- orthorhombic VCaKO₄ (Pna2₁), temperature: 300: Boltzmann equation in r2SCAN average relative linewidth ⟨Γ/ω⟩ at room temperature from the r2SCAN phonon Boltzmann equation 14.66 %
- cubic ZnPtSc₂ (Fm3̄m): r²SCAN bulk modulus B 117 GPa
- 2H-SnS2 (P-3m1): vdW-DF-cx net magnetization 0.00 μ_B/atom
- monoclinic GaCuTeSe (Cc), temperature: 300: r2SCAN+rVV10 κ_L along c at room temperature (r2SCAN-BTE) 9.19 W/(m K)
- Li2CuVS4 (P222): HSE06 theoretical smallest direct band-gap energy E_g,dir 2.13 eV
- Sc2ReAl (Fm-3m), (311) surface: r²SCAN surface energy per unit area 1.88 J/m²
- NF3 (I-43m): HSE06 theoretical smallest direct band-gap energy E_g,dir 8.94 eV
- tetragonal Th₂BiLaO₄ (P4/nmm): HSE06 theoretical smallest direct band-gap energy E_g,dir 1.04 eV, crystallographic density D_x 9.56 g/cm³, energy above the convex hull of competing phases 87 meV/atom